Computed values

orthorhombic PdS2Tl2 in Cmc21, no. 36 | r²SCAN | volume 25 Å³ per atom
tetragonal FeNbRu2 in P4/mmm, no. 123 | rVV10 | volume 15 Å³ per atom
monoclinic C4HfTa3 in C2/m, no. 12 | PBEsol | volume 11 Å³ per atom
tetragonal Ag2Al4IrPt in P4mm, no. 99, [100] axis strained uniaxially by +1.5% | HSE06 | volume 15 Å³ per atom
rhombohedral Ge2SSeY4 in R3m, no. 160 | r²SCAN | volume 25 Å³ per atom
Al7PSb6 in I-4m2 | r2SCAN+rVV10 | volume 28 Å³ per atom
triclinic C3H3N7S3 in P-1, no. 2, P = 4.5 GPa | rVV10 | volume 11 Å³ per atom
Ti3Co2Cu2 in I4/mmm, at 3 GPa | PBEsol | volume 13 Å³ per atom
tetragonal CoGa5Y in P4/mmm, no. 123, under biaxial strain of +1.5% in the (001) plane | PBEsol | volume 17 Å³ per atom
Mn4Fe3Al in Immm | r²SCAN (remark: doubtful: it relaxed to a cell whose proportions differ from the given one's by over 8%) | volume 14 Å³ per atom
hexagonal GaRuV in P63/mmc, no. 194 | rMS-RPBEl | volume 14 Å³ per atom
rhombohedral Ag3Ni2Ti3 in R-3m, no. 166 | PBEsol | volume 15 Å³ per atom